Simulation summary

DFT-r2SCAN run on Ge, Bi_Ge–In_Ge complex, at the measured lattice, charge 0, atom: Bi with 3 Ge at 2.67 Å and 1 In at 2.81 Å, part of the defect finished: ground-state q_Bader(Bi) = -0.06 e